- H-terminated Si(111) (one H per surface Si) after addition of 2.6 HF per nm², recoil ejection of SiF3 from the surface, 5.535 eV of recoil energy imparted along the outward normal to the entire SiF3 moiety, attached via 1 Si–Si bond with its Si lying 0.65 Å beneath the topmost atom, 1.15 nm² simulation cell, 0 K, single run: r²SCAN molecular dynamics SiF3 displacement along the outward normal at t = 14.8 fs 0.51 Å, SiF3 displacement along the outward normal at t = 31.3 fs 1.02 Å, SiF3 displacement along the outward normal at t = 50.8 fs 1.53 Å, SiF3 displacement along the outward normal at t = 73.3 fs 2.02 Å, SiF3 displacement along the outward normal at t = 103.3 fs 2.52 Å